Calculated properties

Crystal; Symmetry; System; Theory; Remark; Formation energy [eV]
As2 Nb1 Si2 Ti1; P4mm, #99; neutral Si monovacancy (V_Si), 24-atom cell, from the pure elements; SCAN; doubtful: it includes the strain energy of another functional's geometry; 2.14
Al1 Co3 Si5; P-1, #2; neutral Al antisite on the Si site (Al_Si) (site 2 of 3), 36-atom cell, from the pure elements; HSE06; doubtful: it includes the strain energy of another functional's geometry; 0.23
Mg1 Pt6 Y1; P4/mmm, #123; neutral Y antisite on the Pt site (Y_Pt) (next to 4 Mg and 8 Pt), 32-atom cell, from the pure elements; OFR2; doubtful: it includes the strain energy of another functional's geometry; -1.57
CsBa2Nb3O10; P4/mmm; neutral Ba vacancy, 32-atom cell, from the pure elements; MACE-MPA-0 (machine-learned potential); -; 7.59
Pd12 Sc1 Sn3; P4/mmm, #123; neutral Sc antisite on the Pd site (Sc_Pd) (site 3 of 5), 32-atom cell, from the pure elements; PBEsol; -; -0.49
Hf2TaSe4Te2; P3m1; neutral Se vacancy (site 2 of 4), 36-atom cell, from the pure elements; PET-OMAD-S (machine-learned potential); doubtful: it includes the strain energy of another functional's geometry; 3.68
Ag1 Au1 S4; P2/c, #13; neutral Ag antisite on the Au site (Ag_Au), 24-atom cell, from the pure elements; r2SCAN; -; 0.37
As10 Te3; R-3m, #166; neutral As interstitial (As_i), 52-atom cell, As-rich; MS-B86bl; doubtful: it includes the strain energy of another functional's geometry; 1.73
Al1 As1 B4 N4; I-4m2, #119; neutral As monovacancy (V_As), 50-atom cell, from the pure elements; PBEsol; -; -3.49
Ga6 N1 P5; C222, #21; neutral Cu interstitial (Cu_i), 24-atom cell, from the pure elements; r2SCAN; -; 2.09
Ga1 N2 Sn1 Zr4; P-6m2, #187; neutral N monovacancy (V_N), 32-atom cell, from the pure elements; SevenNet-l3i5 (machine-learned potential); -; 3.84
magnesium germanium phosphide; P-4m2, #115; neutral P monovacancy (V_P), 32-atom cell, from the pure elements; MS0; -; 2.06
Ga2 Mn1 S3 Te1; P1, #1; neutral Ga antisite on the Te site (Ga_Te), 35-atom cell, from the pure elements; r2SCAN+rVV10; doubtful: it includes the strain energy of another functional's geometry; 2.08
Ag2 Ge1 Pb1 S4; Ama2, #40; neutral Ge antisite on the Pb site (Ge_Pb), 32-atom cell, from the pure elements; AM05; doubtful: it includes the strain energy of another functional's geometry; 0.95
Mg1 O7 Zn6; R3, #146; neutral O monovacancy (V_O) (site 2 of 3), 28-atom cell, from the pure elements; HSE06; doubtful: it includes the strain energy of another functional's geometry; 4.41
Y4AsP2; P21/m; neutral P vacancy, 28-atom cell, from the pure elements; r2SCAN+SOC; doubtful: it includes the strain energy of another functional's geometry; 4.27
Rh1 Sb1 Zn1; F-43m, #216; neutral Sb monovacancy (V_Sb), 24-atom cell, from the pure elements; HSE06; doubtful: it includes the strain energy of another functional's geometry; 2.81
Al1 La2 O1 Sr1; P4/mmm, #123; neutral Sr antisite on the Al site (Sr_Al), 30-atom cell, from the pure elements; r2SCAN; -; 3.32
CaAl2Si2; P63/mmc; neutral Si vacancy, 30-atom cell, from the pure elements; PET-OMAD-S (machine-learned potential); -; 1.49
Pt1 S4 V1; C2/m, #12; neutral Pt monovacancy (v_Pt), 36-atom cell, from the pure elements; SevenNet-l3i5 (machine-learned potential); doubtful: it includes the strain energy of another functional's geometry; 2.37
Cu9 Ga2 Zn1; P4/mmm, #123; neutral Cu antisite on the Ga site (Cu_Ga), 48-atom cell, from the pure elements; SOGGA; doubtful: it includes the strain energy of another functional's geometry; 0.55
Ca1 La1 Mg2; Fm-3m, #225; neutral Ca monovacancy (V_Ca), 32-atom cell, from the pure elements; HSE06; doubtful: it includes the strain energy of another functional's geometry; 1.94
Al2 N6 Sc3 Y1; P2/m, #10; neutral Sc monovacancy (V_Sc) (site 2 of 2), 24-atom cell, from the pure elements; PBEsol; doubtful: a reported test of magnetic order or of stability may not show what is said of it; 8.31
Cd4ZnS3Se2; Cm; neutral Cd vacancy (site 2 of 4), 30-atom cell, from the pure elements; r2SCAN+SOC; doubtful: it includes the strain energy of another functional's geometry; 3.80